First-principles data

Formula & Space group & System & Theory & Average electron effective mass [m₀] \\
\hline
C$_{10}$H$_{10}$Br$_2$N$_2$ & P$\bar{1}$ & 1 GPa & HISS & 1.66 \\